Within GGA-PBEsol, the beryllium zinc oxide BeZn3O4 in P-4m2 is found to have a formation energy per atom of -1.73 eV atom⁻¹.
ordered Zr0.5Ti0.5Se2 in P-1 was studied in HSE06 hybrid DFT, where its formation energy per atom equals -1.30 eV atom⁻¹.
half-Heusler FeSbTa in F-43m was studied in GGA-PBEsol, where its formation energy per atom equals -0.36 eV atom⁻¹.
Within GGA-PBEsol, Rb2GaAlO4 in I-4 is found to have a formation energy per atom of -2.24 eV atom⁻¹.
Within r2SCAN meta-GGA, the silver aluminum sulfide AgAlS2 in P3m1 is found to have a formation energy per atom of -0.86 eV atom⁻¹.
Within rev-vdW-DF2, the potassium lutetium bromide K3LuBr6 in C2/m is found to have a formation energy per atom of -2.10 eV atom⁻¹.
Cd2AgZn in Pm was studied in PET-OMAD-S (machine-learned potential), where its formation energy per atom equals -0.03 eV atom⁻¹.
the rubidium indium sulfide RbInS2 in I4/mcm was studied in AM05, where its formation energy per atom equals -0.87 eV atom⁻¹.
Within GGA-PBEsol, Ni5PSi in P4/mmm is found to have a formation energy per atom of -0.56 eV atom⁻¹.
Within RPA@PBEsol, TiCoRuCu intermetallic in F-43m (remark: doubtful: it includes the strain energy of another functional's geometry) is found to have a formation energy per atom of -0.07 eV atom⁻¹.
Within vdW-DF-cx, ordered Hg0.75Zn0.25S in R3m is found to have a formation energy per atom of -0.32 eV atom⁻¹.
CoSiN2 in P63/mmc was studied in r2SCAN meta-GGA, where its formation energy per atom equals 0.16 eV atom⁻¹.
Within GGA-PBEsol, Ti3Nb3Pt2 intermetallic in Pmm2 is found to have a formation energy per atom of -0.59 eV atom⁻¹.
CaC2N2SeS in P-1 was studied in optB88-vdW (remark: doubtful: it includes the strain energy of another functional's geometry), where its formation energy per atom equals -0.50 eV atom⁻¹.
C2InNb4O in P-6m2 was studied in GGA-PBEsol, where its formation energy per atom equals -0.88 eV atom⁻¹.
Within r2SCAN+D4, BaSb2O4 in R-3m is found to have a formation energy per atom of -1.84 eV atom⁻¹.